Computed values

Within DFT-HSE06, substitutional Zn on the Si site in triclinic Cu5Si2S7 in No. 1 (1 in 4) is found to have a substitution energy of 1.62 eV. Substitutional Ga on the Zn site in stannite CuZn2InS4 in No. 121 (1 in 8) was studied in DFT-PBEsol, where its substitution energy equals 1.27 eV. Substitutional Se on the O site in anti-ThCr2Si2-type La2BiO2 (1 in 10) was studied in MS1 (remark: doubtful: it includes the strain energy of another functional's geometry), where its substitution energy equals 5.48 eV. Substitutional Ba on the Sr site in tetragonal SrAg2Si2 in No. 139 (1 in 5) was studied in DFT-PBEsol, where its substitution energy equals 0.25 eV. Mn substituting for Co in Nb2Fe3Co in R-3m (1 in 4) was studied in DFT-r2SCAN, where its substitution energy equals 0.21 eV. Substitutional In on the Ru site in tetragonal Ru2IrCuAl2 in No. 123 (1 in 8) was studied in DFT-r2SCAN (remark: doubtful), where its substitution energy equals 0.00 eV. Within PBEsol+D3, substitutional In on the Zn site (site 2 of 2) in rhombohedral MgHgZn2Te4 in No. 160 (1 in 8) (remark: doubtful: it includes the strain energy of another functional's geometry) is found to have a substitution energy of 0.51 eV. Mg substituting for Ca (8-fold site) in Ca2Ir2GaSi in P4mm (1 in 8) was studied in DFT-PBEsol, where its substitution energy equals 0.63 eV.